DFT results

With HSE03, we obtain for a 2D slab of theophrastite (H2NiO2) (1L nanosheet) an electron affinity of 1.3 eV.

With HSE06@PBE, we obtain for a (11-20)-oriented surface of rhombohedral RbYS2 (space group No. 166) (4.1 Å thick) an electron affinity of 1.9 eV.

Calculations on a 2D slab of monoclinic Sn2S3Se (space group No. 12) (1L nanosheet) with DFT (LDA) yield an electron affinity of 5.5 eV.

Calculations on a (11-20)-oriented surface of trigonal InAl2P2As (space group No. 156) (6.0 Å thick) with DFT-r2SCAN yield an electron affinity of 4.9 eV.